Simulation summary

γ-LiFeO2 (space group I41/amd), (001) surface, 8.1 Å film | r2SCAN | vacuum work function: 4.5 eV
Al2 Ga1 La1 Pd1(010) (space group No. 44), 8.7 Å thick film | PBEsol | vacuum work function: 4.0 eV
Ni1 Se6 Ta2, Bi incorporated on the Se sublattice (BiSe) (site 2 of 3) in a sheet, 1 of 18 replaced | r2SCAN (remark: doubtful) | vacuum work function: 5.1 eV
ordered LaTe$_{0.75}$S$_{0.25}$(11-20) (space group No. 166), 6.5 Å thick film | HSE06 (remark: doubtful) | vacuum work function: 2.6 eV
HfNb11 (space group Cmmm), (010) surface, 13.9 Å film | r²SCAN+SOC | vacuum work function: 4.6 eV
Ag1 Cu1 La1 Y1(110) (space group No. 216), 10.2 Å thick film | r2SCAN | vacuum work function: 3.0 eV
Au4 Fe1, slab model of the (101) surface, approx. thickness: 8 Å, orientation: {551} (parent cubic basis), substitution: Hg for outermost Au | r2SCAN | vacuum work function: 4.6 eV
ScPtIn2 (space group I4/mmm), (100) surface, 4.5 Å film | PBEsol | vacuum work function: 4.1 eV
Ag7 In3(100) (space group No. 12), 21.9 Å thick film | r²SCAN+D3(BJ)-ATM | vacuum work function: 4.2 eV
Hf1 N2 Nb1(110) (space group No. 57), 8.0 Å thick film | HISS+SOC | vacuum work function: 3.5 eV
Ru6 Ta5 Zr1(001) (space group No. 10), 6.8 Å thick film | r2SCAN | vacuum work function: 4.7 eV
karelianite (V$_{2}$O$_{3}$), (11-20) face, 9.5 Å thick film | r²SCAN+D3(BJ)-ATM | vacuum work function: 4.1 eV [measured: V2O3 (R-3c): work function = 4.9 eV (photoemission spectroscopy)]